Computed values

RPBE run on R-niobium(V) oxide(100) (C2/m), 6.4 Å thick layer (remark: doubtful: it includes the strain energy of another functional's geometry) finished: surface energy γ = 0.42 J/m²